DFT results

gaseous Nb(NtBu)(NEt2)2, name: (tert-butylimido)bis(diethylamido)niobium by B2GP-PLYP-D3(BJ)//ωB97X-D3(BJ) (remark: not checked against measurements) -> vertical IP 5.74 eV, adiabatic IP (cation undergoes rearrangement) 5.26 eV, vertical electron affinity EA_v 0.28 eV, adiabatic electron affinity EA_ad 0.41 eV, vertical detachment energy (VDE) of the anion 0.41 eV
gaseous InMe(NEtMe), name: (ethylmethylamido)(methyl)indium by CCSD(T)//ωB97X-D3(BJ) (remark: not checked against measurements) -> vertical IP 7.05 eV, IP_ad 5.92 eV, vertical electron affinity EA_v 1.14 eV, adiabatic electron affinity EA_ad 1.66 eV, vertical detachment energy (VDE) of the anion 1.92 eV
gaseous MoS3, name: molybdenum trisulfide by r2SCAN-D4//ωB97X-D3(BJ) (remark: not checked against measurements) -> vertical IP 8.76 eV, vertical electron affinity EA_v 3.12 eV, adiabatic electron affinity EA_ad 3.50 eV, vertical detachment energy (VDE) of the anion 3.98 eV
gaseous OMCTS, name: octamethylcyclotetrasiloxane by B2GP-PLYP-D3(BJ)//ωB97X-D3(BJ) -> vertical IP 9.85 eV, IP_ad 8.94 eV
gaseous GeCl3(OCH2CF3), name: trichloro(2,2,2-trifluoroethoxy)germane by ωB97M-V//ωB97X-D3(BJ) (remark: not checked against measurements) -> vertical IP 11.54 eV, IP_ad 10.68 eV, vertical electron affinity EA_v 0.31 eV, adiabatic electron affinity EA_ad 1.99 eV, vertical detachment energy (VDE) of the anion 3.74 eV
gaseous InMe2(Me-amd), name: (N,N'-dimethylacetamidinato)dimethylindium by PBE0-D3(BJ)//ωB97X-D3(BJ) (remark: not checked against measurements) -> vertical IP 7.38 eV, IP_ad 7.01 eV
gaseous MoCl4(NH2), name: amidotetrachloromolybdenum by B2GP-PLYP-D3(BJ)//ωB97X-D3(BJ) (remark: not checked against measurements) -> vertical IP 8.73 eV, IP_ad 8.65 eV, vertical electron affinity EA_v 3.25 eV, adiabatic electron affinity EA_ad 3.57 eV, vertical detachment energy (VDE) of the anion 3.72 eV
gaseous AlMeI2, name: diiodo(methyl)aluminium by B2GP-PLYP-D3(BJ)//ωB97X-D3(BJ) -> vertical IP 9.37 eV, IP_ad 9.04 eV
gaseous SiH(OEt), name: ethoxohydridosilicon by CCSD(T)//ωB97X-D3(BJ) (remark: not checked against measurements) -> vertical IP 8.92 eV, IP_ad 8.35 eV, vertical electron affinity EA_v 0.16 eV, adiabatic electron affinity EA_ad 0.34 eV, vertical detachment energy (VDE) of the anion 0.45 eV
gaseous AlF3(py), name: trifluoro(pyridine)aluminium by ωB97M-V//ωB97X-D3(BJ) (remark: not checked against measurements) -> vertical IP 10.98 eV, IP_ad 10.56 eV, vertical electron affinity EA_v 0.64 eV, adiabatic electron affinity EA_ad 1.14 eV, vertical detachment energy (VDE) of the anion 1.46 eV
gaseous Al(nBu)Cl2, name: butyldichloroaluminium by ωB97M-V//ωB97X-D3(BJ) -> vertical IP 10.20 eV, IP_ad 9.17 eV
gaseous NiBr2, name: nickel dibromide by B2GP-PLYP-D3(BJ)//ωB97X-D3(BJ) (remark: not checked against measurements) -> vertical IP 10.65 eV, adiabatic electron affinity EA_ad 3.59 eV
gaseous Ti(NH2)4, name: tetraamidotitanium by ωB97M-V//ωB97X-D3(BJ) (remark: not checked against measurements) -> vertical IP 9.01 eV, IP_ad 8.12 eV, adiabatic electron affinity EA_ad 0.30 eV, vertical detachment energy (VDE) of the anion 0.88 eV
gaseous SnMeBr, name: bromo(methyl)tin by B2GP-PLYP-D3(BJ)//ωB97X-D3(BJ) (remark: not checked against measurements) -> vertical IP 8.67 eV, IP_ad 8.41 eV, vertical electron affinity EA_v 1.05 eV, adiabatic electron affinity EA_ad 1.23 eV, vertical detachment energy (VDE) of the anion 1.30 eV
gaseous InHEt2, name: diethylhydridoindium by CCSD(T)//ωB97X-D3(BJ) (remark: not checked against measurements) -> vertical IP 8.70 eV, IP_ad 7.84 eV, adiabatic electron affinity EA_ad 0.40 eV, vertical detachment energy (VDE) of the anion 1.06 eV
gaseous ZrCl2(OEt), name: dichloro(ethoxo)zirconium by r2SCAN-D4//ωB97X-D3(BJ) (remark: not checked against measurements) -> vertical IP 7.24 eV, IP_ad 6.99 eV, vertical electron affinity EA_v 0.66 eV, adiabatic electron affinity EA_ad 0.73 eV, vertical detachment energy (VDE) of the anion 0.78 eV